First-principles data

| crystal | system | theory | remark | Ni 2p3/2 BE (vs. EF, one-point calibration to experiment) [eV] |
|---|---|---|---|---|
| bare (010) surface of NiSi (space group Pnma, b < a and b < c) | surface Ni atom (bonded to 4 Si, and to 2 C of the adsorbate; 0.1 Å above the adsorbate-free surface's top heavy atom) beside intact adsorbed Ru(EtCp)2, areal coverage of 0.44 per square nanometer | r2SCAN ΔSCF on r2SCAN+rVV10 geometries | its lab check passed, but had no case like this; the thin slab distorts; the surface is metastable, as it has a lower form; partly dissociated, with a bond stretched by over 18%; its calibration, in a metal, may not carry over | 852.98 |